Calculated properties

With r2SCAN+rVV10, we obtain for orthorhombic NbReMo2Se8 (No. 25) (ε_biax = +3% in the (010) plane) a distance from niobium to the furthest atom in its first coordination sphere of 2.596 angstrom and a lattice strain Δd/d_0 of the (010) planes of -0.754 %.

With DFT (r2SCAN), we obtain for double perovskite LiLa2NbO6 (ε_biax = +1% in the (001) plane) a distance from niobium to the furthest atom in its first coordination sphere of 2.002 angstrom and a lattice strain Δd/d_0 of the (001) planes of -0.901 %.

With DFT (r2SCAN), we obtain for orthorhombic NbAuLi (No. 67) (P = 9 GPa) a distance from niobium to the furthest atom in its first coordination sphere of 2.994 angstrom and a volumetric strain of -12.00 %.

Calculations on TaNbMo8 (Cmmm) (-1% biaxial strain in the (001) plane) with DFT (r2SCAN) yield a distance from niobium to the furthest atom in its first coordination sphere of 2.792 angstrom and a lattice strain Δd/d_0 of the (001) planes of 0.930 %.

Calculations on Nb5Pd (Cmmm) (-2% biaxial strain in the (010) plane) with DFT (r2SCAN) yield a distance from niobium to the furthest atom in its first coordination sphere of 3.326 angstrom and a lattice strain Δd/d_0 of the (010) planes of 2.172 %.

Calculations on R-niobium pentoxide (-2% uniaxial deformation along [001]) with DFT (r2SCAN) yield a distance from niobium to the furthest atom in its first coordination sphere of 2.209 angstrom and a mean strain normal to the load axis of 0.350 %.

Calculations on orthorhombic Nb2Pd3 (No. 71) (-1.5% uniaxial deformation along [010]) with DFT (r2SCAN) yield a distance from niobium to the furthest atom in its first coordination sphere of 3.032 angstrom and a mean strain normal to the load axis of 0.616 %.

With DFT (r2SCAN), we obtain for orthorhombic NbRuIrCo (No. 47) (ε_biax = -0.8% in the (001) plane) a distance from niobium to the furthest atom in its first coordination sphere of 2.703 angstrom and a lattice strain Δd/d_0 of the (001) planes of 0.740 %.

With hybrid DFT (HSE06), we obtain for Hf2NbV5S12 (P1) (+2.4% biaxial strain in the (001) plane) a distance from niobium to the furthest atom in its first coordination sphere of 2.893 angstrom and a lattice strain Δd/d_0 of the (001) planes of -1.073 %.

With DFT (r2SCAN), we obtain for orthorhombic NbSi2 (niobium disilicide) (No. 63) (ε_biax = +2.4% in the (001) plane) a distance from niobium to the furthest atom in its first coordination sphere of 3.063 angstrom and a lattice strain Δd/d_0 of the (001) planes of -1.374 %.

With DFT (r2SCAN), we obtain for TaNb3As2P2 (Cm) (-3.6% biaxial strain in the (001) plane) a distance from niobium to the furthest atom in its first coordination sphere of 2.645 angstrom and a lattice strain Δd/d_0 of the (001) planes of 3.229 %.

Calculations on monoclinic TaNbPt2S6Se2 (No. 8) (ε_biax = -1.5% in the (001) plane) with rVV10 yield a distance from niobium to the furthest atom in its first coordination sphere of 3.053 angstrom and a lattice strain Δd/d_0 of the (001) planes of 0.907 %.

With DFT (r2SCAN), we obtain for orthorhombic NbPd2 (No. 71) (ε_biax = -3% in the (100) plane) a distance from niobium to the furthest atom in its first coordination sphere of 2.942 angstrom and a lattice strain Δd/d_0 of the (100) planes of 4.056 %.

With DFT (r2SCAN), we obtain for monoclinic KTlCu4Nb2S8 (No. 6) (ε_biax = -1% in the (100) plane) a distance from niobium to the furthest atom in its first coordination sphere of 2.332 angstrom and a lattice strain Δd/d_0 of the (100) planes of 0.365 %.

Calculations on VMoNbS6 (Cm) (-1% biaxial strain in the (001) plane) with r2SCAN+D3(BJ) yield a distance from niobium to the furthest atom in its first coordination sphere of 2.445 angstrom and a lattice strain Δd/d_0 of the (001) planes of 0.397 %.

With DFT (PBEsol), we obtain for orthorhombic NbVN2 (No. 44) (+2.4% uniaxial deformation along [001]) a distance from niobium to the furthest atom in its first coordination sphere of 2.159 angstrom and a mean strain normal to the load axis of -0.502 %.

With DFT (r2SCAN), we obtain for orthorhombic Nb2PdSi2 (No. 71) (-0.75% uniaxial deformation along [100]) a distance from niobium to the furthest atom in its first coordination sphere of 3.316 angstrom and a mean strain normal to the load axis of 0.248 %.

With DFT (r2SCAN), we obtain for Nb3MoRu2 (Cmmm) (+1.5% biaxial strain in the (001) plane) a distance from niobium to the furthest atom in its first coordination sphere of 3.194 angstrom and a lattice strain Δd/d_0 of the (001) planes of -1.244 %.

Calculations on TaNb5As2P4 (Imm2) with DFT (r2SCAN) yield a distance from niobium to the furthest atom in its first coordination sphere of 2.620 angstrom.

Calculations on orthorhombic Ta2NbSi (No. 40) (ε_biax = -1% in the (010) plane) with DFT (r2SCAN) yield a distance from niobium to the furthest atom in its first coordination sphere of 3.131 angstrom and a lattice strain Δd/d_0 of the (010) planes of 0.963 %.

Calculations on orthorhombic NbPt2 (No. 71) with DFT (r2SCAN) yield a distance from niobium to the furthest atom in its first coordination sphere of 2.859 angstrom.

With DFT (r2SCAN), we obtain for orthorhombic NbW (No. 65) (P = 10 GPa) a distance from niobium to the furthest atom in its first coordination sphere of 2.760 angstrom and a volumetric strain of -3.735 %.

With DFT (r2SCAN), we obtain for fergusonite LaNbO4 (C2/c) (+0.8% uniaxial strain along [001]) a distance from niobium to the furthest atom in its first coordination sphere of 1.897 angstrom and a mean strain normal to the load axis of -0.171 %.